Calculated properties

r2SCAN meta-GGA run on AuNdSb in P6_3/mmc, (10-14) face, outermost layer Au, subsurface Sb finished: isotropic part of the surface stress tensor (positive for tension) = 1.0 N/m